Calculated properties

## ordered Si1.5Ge0.5C (space group Pmm2, orthorhombic), In_{Si} defect (site 2 of 4), substitution level 1/12
GFN1-xTB (tight binding) results
electronic DOS in a window of about ±0.4 eV centered on the Fermi energy: 0.179 states/eV per atom

## PbSiGe2 (space group R3m, rhombohedral), neutral Pb_{Si} defect, cell size N_atoms = 28
revPBE results
electronic DOS in a window of about ±0.4 eV centered on the Fermi energy: 0.132 states/eV per atom

## Sn3La4 (space group I-43d, cubic)
WC results
electronic DOS in a window of about ±0.4 eV centered on the Fermi energy: 0.701 states/eV per atom

## CdSn5O6 (space group Pmm2), S substituting for O (site 1 of 4), 1 in 12
r2SCAN+rVV10 results
electronic DOS in a window of about ±0.4 eV centered on the Fermi energy: 0.097 states/eV per atom

## Hf2Ti3C2N3 (space group Cm, monoclinic)
GGA-PBEsol results
electronic DOS in a window of about ±0.4 eV centered on the Fermi energy: 0.303 states/eV per atom

## CaScPt4 (space group F-43m), Sr substituting for Ca, 1 in 4
LDA results
electronic DOS in a window of about ±0.4 eV centered on the Fermi energy: 0.661 states/eV per atom

## InBP2 (space group R3m), neutral B vacancy, 28-atom cell
r²SCAN results
remark: doubtful: the average over energy may be far from the value at the Fermi level itself, and can even change the other way
electronic DOS in a window of about ±0.4 eV centered on the Fermi energy: 0.113 states/eV per atom

## CoSi2 (cobalt disilicide) (space group R-3m, rhombohedral), Pt_{Co} defect, 1-in-8 doping, with -1% equibiaxial strain parallel to (111)
LDA (VWN) results
electronic DOS in a window of about ±0.4 eV centered on the Fermi energy: 0.314 states/eV per atom